Computed values

formula & symmetry & system & theory & remark & result \\
\hline
monoclinic In5 Sn2 & C2/m & +1.5% strain along the [100] axis, no transverse cell relaxation & PBEsol & doubtful & DOS within ~0.2 eV of E$_F$ 0.452 states/eV per atom \\
monoclinic Co3 Ir2 Si5 & C2/m & - & PBEsol & - & DOS within ~0.2 eV of E$_F$ 0.504 states/eV per atom \\
rhombohedral Ag3 Au3 O4 & R$\bar{3}$m & +3.6% strain along the [0001] axis, no transverse cell relaxation & r2SCAN & - & DOS within ~0.2 eV of E$_F$ 0.711 states/eV per atom; strain-induced change in total energy 3.750 meV atom⁻¹; σ (uniaxial, tension positive) 2.221 GPa \\
monoclinic Al1 B1 P1 Sb1 & Pm & -1% biaxial strain parallel to (001) & PBEsol & doubtful: the k-mesh, or the interpolation on it, may be too coarse & DOS within ~0.2 eV of E$_F$ 0.176 states/eV per atom \\
1T-niobium ditelluride & - & uniaxial strain ε = -2.4% along [11$\bar{2}$0] & optB88-vdW & - & DOS within ~0.2 eV of E$_F$ 0.700 states/eV per atom; average band velocity magnitude at E$_F$ 4.084 10⁵ m/s; strain-induced change in total energy 4.401 meV atom⁻¹; σ (uniaxial, tension positive) -2.104 GPa \\
rhombohedral Al4 N1 P1 Sb2 & R3m & - & PBEsol & - & DOS within ~0.2 eV of E$_F$ 0.188 states/eV per atom \\
tetragonal Co1 Fe4 Zn5 & P4/mmm & fixed Fe$_4$CoAl$_5$ cell & PBEsol & - & DOS within ~0.2 eV of E$_F$ 0.957 states/eV per atom; spin polarization around the Fermi energy -66.11 %; highest spin moment of any atom 2.049 Bohr magnetons; K$_u$ 0.416 MJ/m³; orbital moment m$_{orb}$ of the most strongly magnetic element 0.084 Bohr magnetons \\
cubic Laves phase ScCo$_2$ & - & FM & PBEsol & - & DOS within ~0.2 eV of E$_F$ 1.279 states/eV per atom; spin polarization around the Fermi energy -29.41 %; highest spin moment of any atom 0.904 Bohr magnetons \\
Ba3Pd2P4 & C2/m & - & HISS & doubtful & DOS within ~0.2 eV of E$_F$ 0.122 states/eV per atom \\
cubic Mn4 Mo1 Ti1 & F$\bar{4}$3m & (001)-plane biaxial strain: +1.6%, cell clamped out of plane & r2SCAN & doubtful: the average over energy may be far from the value at the Fermi level itself, and can even change the other way & DOS within ~0.2 eV of E$_F$ 1.512 states/eV per atom \\
ZrNiGe & P4/nmm & at 5 GPa & PBEsol & - & DOS within ~0.2 eV of E$_F$ 0.503 states/eV per atom \\
hexagonal C40 titanium disilicide & - & +1.5% strain along the [1$\bar{1}$00] axis, no transverse cell relaxation & HSE06 & - & DOS within ~0.2 eV of E$_F$ 0.311 states/eV per atom; strain-induced change in total energy 3.184 meV atom⁻¹; σ (uniaxial, tension positive) 4.882 GPa \\
Y5SiS4 & I4/m & - & HSE06 & - & DOS within ~0.2 eV of E$_F$ 0.321 states/eV per atom \\
orthorhombic As3 O1 Zr4 & Cmmm & - & SOGGA & - & DOS within ~0.2 eV of E$_F$ 0.470 states/eV per atom \\
monoclinic ordered Hf$_{0.5}$Ti$_{0.5}$Au & C2/m & +3.6% strain along the [100] axis, no transverse cell relaxation & r2SCAN & - & DOS within ~0.2 eV of E$_F$ 0.497 states/eV per atom; spin polarization around the Fermi energy 15.26 %; highest spin moment of any atom 1.257 Bohr magnetons; strain-induced change in total energy 16.89 meV atom⁻¹; σ (uniaxial, tension positive) 7.931 GPa \\
tetragonal Au4 La1 Pb3 & P4/mmm & - & r2SCAN+rVV10 & doubtful & DOS within ~0.2 eV of E$_F$ 0.358 states/eV per atom \\